Simulation summary

| Crystal | Space group | System | Functional | Remark | Result | expt. |
|---|---|---|---|---|---|---|
| Pd2Cu2Sn | C2/m | (010) surface, 8.0 Å film | r2SCAN+SOC | - | work function φ 4.67 eV | - |
| AlZn2Mg2 | P4/mbm | (100) facet, 6.6 Å film | N12 | doubtful | electronic density of states near the Fermi level (within about 0.2 eV) 0.482 states/eV per atom | - |
| stannite copper cadmium germanium selenide | I-42m | - | r2SCAN | - | lattice parameter along the a axis 5.779 angstrom; lattice parameter c 11.07 angstrom | a = 5.748, c = 11.053 Å (α, stannite type) |
| Al3In4P7 | R3m | neutral Al interstitial (Al_i), 42-atom cell, from the pure elements | PBEsol | - | defect formation enthalpy ΔHf 2.76 eV | - |
| Mg4Pt2Ag5Pd | Cm | - | MACE-MPA-0 (machine-learned potential) | - | Hill-averaged shear modulus GH 32.73 GPa; E_VRH 87.06 GPa; ω_max(Γ) of the simulation cell 243.8 cm^-1; energy of mixing ΔE_mix (reference states: Mg2PtPd3 and Mg2PtAg3, both in space group Cmmm) -2.912 meV per atom; Poisson's ratio νH in the Hill approximation 0.330; polycrystalline longitudinal sound velocity 3.766 km/s | - |
| Co7Ge4 | P-6m2 | neutral Co interstitial (Co_i), 33-atom cell | PBEsol | doubtful | electronic density of states near the Fermi level (within about 0.4 eV) 1.199 states/eV per atom; spin polarization near the Fermi level -10.00 %; total spin magnetic moment of the cell 3.715 μ_B; largest atomic spin magnetic moment 0.757 μ_B | - |
| AuCu3-type YTl3 | Pm-3m | (111) surface, 5.4 Å film | LDA | doubtful: it includes the strain energy of another functional's geometry | E_surf 0.80 J m⁻² | - |
| Mg4CaBa5 | P4/mmm | (110) facet, 12.2 Å film | r2SCAN | - | work function φ 2.45 eV | - |
| Cd3SSeTe | P6_3mc | (10-10) facet, 11.3 Å film | mBEEF | - | E_vac − E_CBM 4.31 eV | - |
| AlNiPdHf | P-6m2 | (11-20) facet, 6.2 Å film | r2SCAN | - | average nearest-neighbour interatomic distance 2.506 angstrom; film thickness (nucleus to nucleus) 4.277 angstrom; smallest interatomic separation 2.424 angstrom | - |
| Ni7Pd2Fe | P2/m | Cu substituting for Pd (Cu_Pd), 1 in 6 | r2SCAN | - | lattice parameter along the a axis 6.198 angstrom; b-axis length 2.563 angstrom; lattice parameter c 7.510 angstrom; average distance from the dopant site to its 12 nearest neighbors 2.555 angstrom; ΔV/V (per-atom volumes) -1.232 % | - |
| MoTiHf2Si2 | P2_1/m | (010) facet, 10.5 Å film | HSE06 | - | electronic density of states near the Fermi level (within about 0.2 eV) 0.522 states/eV per atom | - |